Calculated properties

Task: estimate the r²SCAN result for rhombohedral SrPbTi2O6 (strontium lead titanium oxide) (R3).
Answer: calculated band gap 2.70 eV
Measurements on Pb0.5Sr0.5TiO3 (alloy) find an optical gap of 3.55 eV (film).

Task: estimate the r2SCAN+rVV10 result for tetragonal CsAlS2 (cesium aluminum sulfide) (I-42d).
Answer: calculated band gap 4.02 eV

Task: estimate the r2SCAN+rVV10 result for YH (P42/mmc).
Answer: calculated band gap 0.00 eV

Task: estimate the r²SCAN result for orthorhombic Ca2YPd intermetallic (Pnma).
Answer: calculated band gap 0.00 eV

Task: estimate the HSE result for trigonal CsDyO8S2 (P-3m1) (remark: 4f levels left out).
Answer: calculated band gap 7.34 eV

Task: estimate the HSE result for orthorhombic CuIO2Sr2 (Pmmn).
Answer: calculated band gap 3.61 eV

Task: estimate the r2SCAN+rVV10 result for orthorhombic BePoTeZn (Pmc21).
Answer: calculated band gap 1.53 eV

Task: estimate the r²SCAN result for rhombohedral RhIrCu2 intermetallic (R3m).
Answer: calculated band gap 0.00 eV

Task: estimate the GGA-PBE result for CrBe (P4/mmm).
Answer: calculated band gap 0.00 eV

Q: What does HSE give for Ba2HgO2Cl2 (Cmce)?
A: The calculated band gap is 3.54 eV.

Task: estimate the HSE result for monoclinic AsFeP3 (C2/c).
Answer: calculated band gap 1.71 eV

Task: estimate the r2SCAN+rVV10 result for Ba3(BO3)P (P63/mmc).
Answer: calculated band gap 1.68 eV

Task: estimate the r²SCAN result for tetragonal Ba3AuH5 (barium gold hydride) (P4/mmm).
Answer: calculated band gap 1.43 eV

Task: estimate the r²SCAN result for hexagonal LaThN2 (lanthanum thorium nitride) (P63/mmc).
Answer: calculated band gap 0.00 eV

Q: What does HSE06+D3 give for rhombohedral BiCl3 (bismuth chloride) (R-3)?
A: The calculated band gap is 4.02 eV.

Task: estimate the HSE result for monoclinic LiNpO4 (lithium neptunium oxide) (P21/c).
Answer: calculated band gap 3.17 eV

Q: What does HSE give for monoclinic GeO5S (C2/c)?
A: The calculated band gap is 5.56 eV.

Q: What does HSE give for orthorhombic ZnTaF7 (zinc tantalum fluoride) (Imma)?
A: The calculated band gap is 6.67 eV.

Task: estimate the r²SCAN result for triclinic F5Na2Sb (P1).
Answer: calculated band gap 4.70 eV

Task: estimate the r²SCAN result for L12 Al3Ti.
Answer: calculated band gap 0.00 eV
In experiments on Al3Ti (phase not stated), the band gap is 0 eV (metallic, no gap).

Task: estimate the HSE result for alpha-NaAlO2 (R-3m).
Answer: calculated band gap 6.90 eV

Q: What does GGA-PBE give for tetragonal BaW2P2 (barium tungsten phosphide) (I4/mmm) (spin-restricted)?
A: The calculated band gap is 0.00 eV.

Q: What does r2SCAN+rVV10 give for Cs2PbB6O12 (P-3)?
A: The calculated band gap is 3.71 eV.

Q: What does G0W0 with spin-orbit coupling give for rhombohedral ordered Ba0.2Ca0.8Te (R-3m)?
A: The calculated band gap is 2.65 eV.

Task: estimate the GGA-PBE result for Li2BN2 (I4/mmm).
Answer: calculated band gap 0.00 eV

Q: What does r2SCAN+rVV10 give for monoclinic BiCuO2 (bismuth copper oxide) (P21/m)?
A: The calculated band gap is 0.97 eV.

Q: What does rev-vdW-DF2 give for orthorhombic BaBrOTl (Pmmn)?
A: The calculated band gap is 0.84 eV.

Q: What does r2SCAN+U give for TlMnSbO6 (P312)?
A: The calculated band gap is 1.96 eV.

Q: What does HSE give for triclinic F4HgO2Te (P-1)?
A: The calculated band gap is 4.00 eV.

Task: estimate the HSE result for tetragonal LaAgTe2 (lanthanum silver telluride) (P-421m).
Answer: calculated band gap 1.64 eV

Task: estimate the HSE result for KZnP (P63/mmc).
Answer: calculated band gap 1.77 eV

Q: What does r²SCAN give for BaNd2PdO5 (P4/mbm) (remark: 4f levels left out)?
A: The calculated band gap is 2.70 eV.